Calculated properties

According to HISS, the dangling orbital on indium coordinated by two As and one O in the vicinity of the interface that HfO2 forms with the In-terminated (001) surface of InAs (0.3 Å into the InAs from interface 1, the upper cation-terminated (001) face of InAs against HfO2, total charge 0, reaction: among the atoms of In• + HF, a step that breaks As-In and F-H and forms As-H) (remark: one path at one site in one model; a more direct path may be much lower; not checked against measurements) has a transition-state energy relative to the isolated neutral dangling bond and gas-phase HF of 0.46 eV.
According to DFT-r2SCAN, a Si dangling bond (backed by two Ge and one O) near the interface of HfO2/SiO2 on Si0.75Ge0.25(001) strained to Si (0.4 Å into the Si0.75Ge0.25 from interface 4, the lower (001) face of Si0.75Ge0.25 against SiO2, total charge 0, reaction: Si• + HF → Si-F + H) (remark: one path at one site in one model; the released atom ends up bonded, not free; an end point may not be fully relaxed; more than one step, with one saddle converged; not checked against measurements) has a transition-state energy relative to the isolated neutral dangling bond and gas-phase HF of 0.65 eV.